When Y₂In₃Sn₃ (Pmmm, orthorhombic) is calculated with DFT-r2SCAN, the total magnetic moment per atom is 0.00 Bohr magnetons per atom.
We ran DFT-r2SCAN on Y4BiO4Br (Cmme) and found that its total magnetic moment per atom is 0.00 Bohr magnetons per atom.
When Cs₃AgCoO₄ (Immm, orthorhombic) is calculated with DFT-r2SCAN, the total magnetic moment per atom is 0.00 Bohr magnetons per atom.
When MnVO₃ (Cc, monoclinic) is calculated with r2SCAN+rVV10, the total magnetic moment per atom is 0.00 Bohr magnetons per atom.
When MgZn₂BeTe₄ (I-42m, tetragonal) is calculated with HSEsol, the total magnetic moment per atom is 0.00 Bohr magnetons per atom.
When CaSnN₂ (R-3m, rhombohedral) is calculated with DFT-PBE, the total magnetic moment per atom is 0.00 Bohr magnetons per atom.
We ran r2SCAN+rVV10 on PbSnTeSe (R3m, rhombohedral) and found that its total magnetic moment per atom is 0.00 Bohr magnetons per atom.
When RbWF₇ (R3, rhombohedral) is calculated with DFT-r2SCAN, the total magnetic moment per atom is 0.00 Bohr magnetons per atom.